First-principles data

Task: estimate the vdW-DF-cx result for tetragonal ZrHfO4 in I41/a, No. 88 (remark: doubtful: it includes the strain energy of another functional's geometry).
Answer: formation energy per atom -3.67 eV atom⁻¹